Calculated properties

When the Ti-O pair (Ti on Al's site and interstitial O) in CuAl2 (I4/mcm) (θ phase structure, 96-site supercell, 3.68 Å apart, sharing 1 host neighbour, O beside 4 Al) is calculated with DFT (r2SCAN) (remark: not checked against measurements; the interaction reaches far, so further shells and periodic images may matter), the pair binding energy (positive when binding is favorable) is 0.090 eV.
When the B_i-C_i defect pair in cubic Cu (Fm-3m) (108-site supercell, B–C distance 2.87 Å, 2 shared host neighbors, B coordinated by 6 Cu and C by 6 Cu) is calculated with PBEsol on rescaled r²SCAN geometries (remark: not checked against measurements; the lone B has another site of nearly the same energy), the pair binding energy (positive when binding is favorable) is -0.217 eV.
We ran RPBE on r²SCAN+rVV10 geometries on one Ta atom on free-standing monolayer 1T-SnS2 with two S vacancies, one in each face and as close as they can be (remark: the same calculation in r2SCAN+rVV10 missed its lab check; a lower state that displaces an atom of the sheet isn't counted) and found that its adsorption energy at the most stable site, relative to the isolated atom (positive = bound) is 6.85 eV and its energy at the global minimum site vs. adatom on the pristine sheet is -0.27 eV.
When isolated molybdenum atom on a free-standing hexagonal BN monolayer with a quadruple vacancy, formed by removing one N atom and the three atoms bonded to it is calculated with r²SCAN+rVV10 (remark: this method missed its lab check), the adsorption energy at the most stable site, relative to the isolated atom (positive = bound) is 9.90 eV, the energy of the Mo atom at its global minimum site, bulk Mo as reference is -3.91 eV and the energy at the global minimum site vs. adatom on the pristine sheet is -9.65 eV.
We ran rev-vdW-DF2 on r²SCAN+rVV10 geometries on one platinum atom on an unsupported, defect-free monolayer of 1T-ZrS2 (remark: the same calculation in r2SCAN+rVV10 missed its lab check) and found that its adsorption energy at the most stable site, relative to the isolated atom (positive = bound) is 4.96 eV.
When a single Ti atom on free-standing graphene with a single C vacancy (biaxial tension, 4%) is calculated with r²SCAN+rVV10 (remark: this method missed its lab check), the adsorption energy at the most stable site, relative to the isolated atom (positive = bound) is 8.58 eV, the energy of the Ti atom at its global minimum site, bulk Ti as reference is -3.71 eV and the energy at the global minimum site vs. adatom on the pristine sheet is -6.63 eV.
When one Na atom on free-standing monolayer 1H-MoS2 with one S vacancy in the upper face, at 2% biaxial tension is calculated with rev-vdW-DF2 on r²SCAN+rVV10 geometries (remark: the same calculation in r2SCAN+rVV10 missed its lab check), the adsorption energy at the most stable site, relative to the isolated atom (positive = bound) is 2.28 eV, the ETS (through-sheet penetration, free atom = 0) is 3.90 eV, the energy at the global minimum site vs. adatom on the pristine sheet is -0.79 eV and the energy change from an adatom on the pristine sheet to the transition state for crossing the sheet is 5.40 eV.
When one W atom on a suspended 1H-MoS2 monolayer having a single upper-face S vacancy, with 2% biaxial tensile strain is calculated with RPBE on r²SCAN+rVV10 geometries (remark: the same calculation in r2SCAN+rVV10 missed its lab check), the adsorption energy at the most stable site, relative to the isolated atom (positive = bound) is 4.21 eV, the ETS (through-sheet penetration, free atom = 0) is -1.73 eV, the energy at the global minimum site vs. adatom on the pristine sheet is -0.75 eV and the energy change from an adatom on the pristine sheet to the transition state for crossing the sheet is 1.73 eV.
We ran rev-vdW-DF2 on r²SCAN+rVV10 geometries on a single Sn adatom on suspended graphene with a tetravacancy made by removing one C atom and its three neighbours, each of its 6 edge atoms terminated by one H (remark: the same calculation in r2SCAN+rVV10 missed its lab check) and found that its adsorption energy at the most stable site, relative to the isolated atom (positive = bound) is 1.73 eV, its ETS (through-sheet penetration, free atom = 0) is -0.31 eV, its energy at the global minimum site vs. adatom on the pristine sheet is -1.26 eV and its energy change from an adatom on the pristine sheet to the transition state for crossing the sheet is 0.16 eV.
We ran RPBE on r²SCAN+rVV10 geometries on one Cd atom on free-standing monolayer 1H-MoSe2 with one Mo vacancy (remark: the same calculation in r2SCAN+rVV10 missed its lab check) and found that its adsorption energy at the most stable site, relative to the isolated atom (positive = bound) is 1.00 eV and its energy at the global minimum site vs. adatom on the pristine sheet is -1.16 eV.
We ran rev-vdW-DF2 on r²SCAN+rVV10 geometries on Na single atom on pristine InSe monolayer, free-standing (remark: the same calculation in r2SCAN+rVV10 missed its lab check; may not be converged) and found that its adsorption energy at the most stable site, relative to the isolated atom (positive = bound) is 1.35 eV and its ETS (through-sheet penetration, free atom = 0) is 0.94 eV.
We ran r²SCAN+rVV10 on one Bi atom on free-standing monolayer 1H-WSe2 with two neighbouring Se vacancies in the upper face (remark: this method missed its lab check) and found that its adsorption energy at the most stable site, relative to the isolated atom (positive = bound) is 2.95 eV, its ETS (through-sheet penetration, free atom = 0) is 3.73 eV, its energy of the Bi atom at its global minimum site, bulk Bi as reference is -0.40 eV, its transition-state energy of through-layer migration, bulk bismuth as reference is 6.28 eV, its energy at the global minimum site vs. adatom on the pristine sheet is -2.66 eV and its energy change from an adatom on the pristine sheet to the transition state for crossing the sheet is 4.02 eV.
We ran PBEsol on rescaled r²SCAN geometries on a pair of H atoms occupying interstitial sites in hexagonal Ru (P63/mmc) (pair at 4.70 Å in a cell of 96 lattice sites, no bridging host atoms, 6 Ru in the first shell of each H) (remark: not checked against measurements) and found that its pair binding energy (positive when binding is favorable) is -0.005 eV.
We ran rev-vdW-DF2 on r²SCAN+rVV10 geometries on one Ca adatom on free-standing graphene with a ring vacancy, i.e. six atoms of one hexagon missing (remark: the same calculation in r2SCAN+rVV10 missed its lab check) and found that its adsorption energy at the most stable site, relative to the isolated atom (positive = bound) is 7.08 eV and its energy at the global minimum site vs. adatom on the pristine sheet is -6.17 eV.
When one Ir atom on free-standing monolayer 1H-MoS2 with one S vacancy in the upper face, at 6% biaxial tension is calculated with rev-vdW-DF2 on r²SCAN+rVV10 geometries (remark: the same calculation in r2SCAN+rVV10 missed its lab check), the adsorption energy at the most stable site, relative to the isolated atom (positive = bound) is 6.65 eV and the ETS (through-sheet penetration, free atom = 0) is -5.21 eV.
When one Mo atom adsorbed on suspended graphene with an SW(55-77) defect is calculated with RPBE on r²SCAN+rVV10 geometries (remark: the same calculation in r2SCAN+rVV10 missed its lab check), the adsorption energy at the most stable site, relative to the isolated atom (positive = bound) is 1.36 eV, the ETS (through-sheet penetration, free atom = 0) is 1.40 eV, the energy at the global minimum site vs. adatom on the pristine sheet is -1.53 eV and the energy change from an adatom on the pristine sheet to the transition state for crossing the sheet is 1.22 eV.